Sr2PtPd3 intermetallic (#166) was studied in HSE06 hybrid DFT, where its V/N equals 20.3 Å³/atom. Hf4S3Se3Te2 (P3m1) was studied in rVV10, where its V/N equals 26.2 Å³/atom. Within r2SCAN meta-GGA, LaAuSi2 (R-3m) is found to have a V/N of 20.7 Å³/atom. the indium aluminum nitride InAl2N3 (#119) (+0.5% biaxial strain in the (001) plane) was studied in MACE-MPA-0 (machine-learned potential), where its V/N equals 12.2 Å³/atom. Zn2GaNO2 (#36) was studied in HSE06 hybrid DFT, where its V/N equals 11.8 Å³/atom. Within r2SCAN meta-GGA, the sodium gallium bromide NaGaBr3 (#12) is found to have a V/N of 34.2 Å³/atom. Within r2SCAN meta-GGA, SnPbGe2Si8 (P1) is found to have a V/N of 22.9 Å³/atom. Au2AgIn2Sn intermetallic (#115) was studied in PET-OMat-S (machine-learned potential), where its V/N equals 23.9 Å³/atom. Within DFT-LDA, ordered In0.5Ga0.5S0.5Te0.25Se0.25 (#6) is found to have a V/N of 23.4 Å³/atom. Na2Rh intermetallic (#225) (at 3 GPa) was studied in SCAN (remark: doubtful), where its V/N equals 22.9 Å³/atom. TaW4Ti intermetallic (#35) was studied in r2SCAN meta-GGA, where its V/N equals 16.3 Å³/atom. Within DFT (PBEsol), ordered In0.8Ga0.2P0.8As0.2 (#44) is found to have a V/N of 24.8 Å³/atom. Mg3Cu2Ag3 (P-62m) was studied in r2SCAN meta-GGA, where its V/N equals 16.6 Å³/atom. GeSi3 (R-3m) was studied in MACE-MPA-0 (machine-learned potential), where its V/N equals 21.1 Å³/atom. Ag2InSn intermetallic (#38) was studied in DFT (PBEsol), where its V/N equals 20.9 Å³/atom. Within AM05, HfZrAu4Cu2Zn4 (C2/m) is found to have a V/N of 15.8 Å³/atom. ordered BaAgI0.5Br2.5 (#8) was studied in PET-OMat-S (machine-learned potential), where its V/N equals 36.7 Å³/atom. Within r2SCAN meta-GGA, Ti3Ru4Ir intermetallic (#166) is found to have a V/N of 14.3 Å³/atom. MgZr3 (P-6m2) was studied in DFT-LDA, where its V/N equals 21.6 Å³/atom. Mg2ZrCu intermetallic (#139) was studied in PET-OMat-S (machine-learned potential), where its V/N equals 19.2 Å³/atom. Within r2SCAN meta-GGA, InGa2PAs2 (#44) is found to have a V/N of 23.7 Å³/atom. ordered In0.25Al0.75Sb (#160) was studied in DFT-LDA, where its V/N equals 29.7 Å³/atom. GaBr2I (#194) was studied in PET-OMat-S (machine-learned potential), where its V/N equals 42.6 Å³/atom. In3Al3Sb2As4 (P3m1) was studied in DFT (PBEsol), where its V/N equals 27.5 Å³/atom. Within OFR2, ZnPd3 intermetallic (#139) is found to have a V/N of 14.3 Å³/atom. Within r2SCAN meta-GGA, wurtzite MgSe (P63mc) (+3.6% biaxial strain in the (11-20) plane) is found to have a V/N of 27.2 Å³/atom. Within r2SCAN meta-GGA, ZrZnGa2 intermetallic (#123) (at 1.5 GPa) is found to have a V/N of 16.3 Å³/atom. Within PET-MAD-S 1.6 (machine-learned potential), WC-type hafnium monosulfide (+2.4% biaxial strain in the (11-20) plane) is found to have a V/N of 17.6 Å³/atom. Within HSE06 hybrid DFT, indium(I) sulfide (#63) (-3% biaxial strain in the (001) plane) is found to have a V/N of 23.6 Å³/atom. Within DFT-LDA, the lithium silver carbide LiAgC2 (#187) is found to have a V/N of 15.1 Å³/atom. Within MACE-MPA-0 (machine-learned potential), Li2Ba2PAs (P-6m2) is found to have a V/N of 26.3 Å³/atom. Within r2SCAN meta-GGA, ordered Ba0.2Sr0.8 (#166) is found to have a V/N of 57.4 Å³/atom.